DFT results

Calculations on LiZnP₃O₉ (P2₁2₁2₁) with HSE06 yield a calculated least direct gap of 7.37 eV and a calculated band gap with spin-orbit coupling of 7.36 eV.

Calculations on C₁₀H₈N₂O₆V₂Zn (P-1) with HSE06 yield a calculated least direct gap of 3.47 eV and a calculated band gap with spin-orbit coupling of 3.47 eV.

Calculations on ZrSnS4 (C2/m) with HSE06 yield a calculated least direct gap of 1.39 eV, a calculated band gap with spin-orbit coupling of 0.84 eV and a calculated least direct gap with spin-orbit coupling of 1.38 eV.

With HSE06, we obtain for Cs₂YbCl₄ (I4/mmm) a calculated least direct gap of 2.83 eV, a calculated band gap with spin-orbit coupling of 2.20 eV and a calculated least direct gap with spin-orbit coupling of 2.20 eV.

With HSE06, we obtain for Mg₃Ga₂Br₈ (C2/m) a calculated least direct gap of 4.07 eV and a calculated band gap with spin-orbit coupling of 4.01 eV.

Calculations on RbSrZnCl₅ (C2/c) with HSE06 yield a calculated least direct gap of 6.16 eV and a calculated band gap with spin-orbit coupling of 6.14 eV.

With HSE06, we obtain for Sr₃(AsO₄)₂ (R-3m) a calculated least direct gap of 6.21 eV and a calculated band gap with spin-orbit coupling of 6.14 eV.

Calculations on LaScMoO₆ (P312) with HSE06 yield a calculated least direct gap of 3.96 eV and a calculated band gap with spin-orbit coupling of 3.96 eV.

With HSE06, we obtain for Ra3Fe2CmO9 (P-3m1) a calculated least direct gap of 1.01 eV and a calculated band gap with spin-orbit coupling of 1.03 eV.

With HSE06, we obtain for KAlGe₂O₆ (C2/c) a calculated least direct gap of 5.36 eV and a calculated band gap with spin-orbit coupling of 5.30 eV.

Calculations on CaWO4 (P21/c) with HSE06 yield a calculated least direct gap of 2.54 eV, a calculated band gap with spin-orbit coupling of 2.53 eV and a calculated least direct gap with spin-orbit coupling of 2.53 eV.

Calculations on BaNiPuO₆ (P2₁/c) with HSE06 yield a calculated least direct gap of 2.24 eV.

With HSE06, we obtain for KSrB₅O₉ (P2₁/c) a calculated least direct gap of 7.00 eV and a calculated band gap with spin-orbit coupling of 6.94 eV.

Calculations on Na3Np2TaN6 (C2/m) with HSE06 yield a calculated least direct gap of 0.71 eV.

With HSE06, we obtain for NaLi₂PSe₄ (I-42m) a calculated least direct gap of 2.38 eV and a calculated band gap with spin-orbit coupling of 2.34 eV.

With r2SCAN+rVV10, we obtain for C₁₈H₁₄AuCl₂PS (P-1) a calculated least direct gap of 2.71 eV and a calculated band gap with spin-orbit coupling of 2.71 eV.

Calculations on Rb₅ThO₅ (C2/m) with HSE06 yield a calculated least direct gap of 0.61 eV.

Calculations on Cs₃Li₂PbF₉ (P-3m1) with HSE06 yield a calculated least direct gap of 4.55 eV, a calculated band gap with spin-orbit coupling of 4.49 eV and a calculated least direct gap with spin-orbit coupling of 4.49 eV.

With HSE06, we obtain for C8H8S4 (P21/c) a calculated least direct gap of 2.64 eV and a calculated band gap with spin-orbit coupling of 2.64 eV.

Calculations on Tl₂CdSnS₄ (I-42m) with HSE06 yield a calculated least direct gap of 1.44 eV, a calculated band gap with spin-orbit coupling of 1.22 eV and a calculated least direct gap with spin-orbit coupling of 1.22 eV.

With HSE06, we obtain for K3PO3Se (P21/m) a calculated least direct gap of 4.52 eV and a calculated band gap with spin-orbit coupling of 4.47 eV.

Calculations on Li₃AlBi₂ (Ibam) with HSE06 yield a calculated least direct gap of 0.74 eV and a calculated band gap with spin-orbit coupling of 0.00 eV.

Calculations on SrCaSe₂ (P6₃/mmc) with HSE06 yield a calculated least direct gap of 3.54 eV and a calculated band gap with spin-orbit coupling of 2.74 eV.

With r2SCAN+rVV10, we obtain for CsRbCl₆ (P2/m) a calculated least direct gap of 2.81 eV.

With r²SCAN, we obtain for La₂O₂(CO₃) (Ama2) a calculated least direct gap of 4.37 eV.

Calculations on Cu₂AuF₆ (P-1) with HSE06 yield a calculated least direct gap of 0.75 eV.

With HSE06, we obtain for quadruple perovskite TmCu3Fe4O12 (Im-3) (remark: 4f levels left out) a calculated least direct gap of 2.03 eV.

With HSE06, we obtain for Cm₂SeF₄ (R-3m) a calculated least direct gap of 4.38 eV and a calculated band gap with spin-orbit coupling of 4.02 eV.

Calculations on BaZnSn₂F₈ (P-1) with r2SCAN+rVV10 yield a calculated least direct gap of 3.92 eV and a calculated band gap with spin-orbit coupling of 3.83 eV.

With HSE06, we obtain for BaLaCuCmO5 (Cmmm) a calculated least direct gap of 3.35 eV.

Calculations on SbPCl₄F₆ (P4/n) with HSE06 yield a calculated least direct gap of 6.42 eV, a calculated band gap with spin-orbit coupling of 6.38 eV and a calculated least direct gap with spin-orbit coupling of 6.39 eV.

Calculations on CdGeAsP (I212121) with HSE06 yield a calculated least direct gap of 1.06 eV and a calculated band gap with spin-orbit coupling of 1.03 eV.